Q: What does PBE give for a free-standing 2D crystal of hafnium diselenide (HfSe₂) (+2.4% uniaxial strain in its plane, at right angles to a shortest lattice vector)?
A: The electron affinity is 5.1 eV.

Task: estimate the HSE06 result for a sheet of Ge4S3Se (on the lattice of Sn4S3Se).
Answer: electron affinity 3.7 eV

Q: What does PBEsol give for a free-standing 2D crystal of Hf₃S₄Se₂?
A: The electron affinity is 5.1 eV.

Task: estimate the PBE result for a sheet of Mo2SSe3 (remark: doubtful).
Answer: electron affinity 3.8 eV

Q: What does PBE give for a sheet of W2MoTe6?
A: The electron affinity is 3.6 eV.

Task: estimate the LDA result for a free-standing 2D crystal of InGaSe₂ (remark: doubtful).
Answer: electron affinity 4.8 eV

Q: What does PBEsol give for a free-standing 2D crystal of HfPtS₂Te₂ (+3% uniaxial strain in its plane, at right angles to a shortest lattice vector) (remark: doubtful)?
A: The electron affinity is 3.9 eV.

Q: What does PBEsol give for a free-standing 2D crystal of Ga₂TeSe (remark: doubtful)?
A: The electron affinity is 3.8 eV.

Q: What does r²SCAN+D3(BJ) give for a sheet of Sb2SeTe2 (-1.5% uniaxial strain along a shortest lattice vector) (remark: doubtful)?
A: The electron affinity is 4.1 eV.

Q: What does HSE06 give for a free-standing 2D crystal of GeSSe (+3% biaxial strain in its plane) (remark: doubtful)?
A: The electron affinity is 5.8 eV.

Task: estimate the PBEsol result for a sheet of GeScSbTe4 (remark: doubtful).
Answer: electron affinity 4.7 eV

Q: What does LDA give for a free-standing 2D crystal of MnBiSbTe₄?
A: The electron affinity is 4.5 eV.

Task: estimate the PBEsol result for a sheet of MgZnBr4.
Answer: electron affinity 3.6 eV

Q: What does PBEsol give for a free-standing 2D crystal of Zr₃Cl₄F₂ (+0.75% uniaxial strain in its plane, at right angles to a shortest lattice vector)?
A: The electron affinity is 2.9 eV.

Q: What does HSE06 give for a free-standing 2D crystal of chromium sulfide bromide (CrSBr) (-1.2% uniaxial strain in its plane, at right angles to a shortest lattice vector)?
A: The electron affinity is 5.2 eV.

Task: estimate the rSCAN result for a sheet of CdH2O2.
Answer: electron affinity 1.8 eV

Task: estimate the PBE result for a free-standing 2D crystal of indium monoselenide (InSe) (+2.4% biaxial strain in its plane).
Answer: electron affinity 4.8 eV

Q: What does PBE give for a sheet of PbCl2 (+0.5% uniaxial strain along a shortest lattice vector)?
A: The electron affinity is 4.5 eV.

Task: estimate the HSE06 result for a free-standing 2D crystal of SnSSe (remark: doubtful).
Answer: electron affinity 5.1 eV

Task: estimate the WC result for a free-standing 2D crystal of BiGaTe₃ (remark: doubtful).
Answer: electron affinity 4.1 eV

Task: estimate the HSE06 result for a free-standing 2D crystal of ZrSnSSe₃ (remark: doubtful).
Answer: electron affinity 5.8 eV

Task: estimate the rVV10 result for a sheet of GeSb2S2Te2 (-0.8% biaxial strain in its plane) (remark: doubtful).
Answer: electron affinity 5.5 eV

Q: What does rSCAN give for a sheet of HfZrSnSe6 (+4.5% biaxial strain in its plane)?
A: The electron affinity is 5.5 eV.

Q: What does RPBE give for a free-standing 2D crystal of Bi₃SbSe₂Te₄ (+1.5% biaxial strain in its plane) (remark: doubtful)?
A: The electron affinity is 4.8 eV.